DFT results

Calculations on Cs₂SnPbSe₆ (space group #1) with PET-OMAD-S (machine-learned potential) (remark: doubtful: the cell and its end members may not have kept one structure) yield a mixing enthalpy with respect to P1̄ CsSnSe₃ and P1̄ CsPbSe₃ of 21.16 meV atom⁻¹.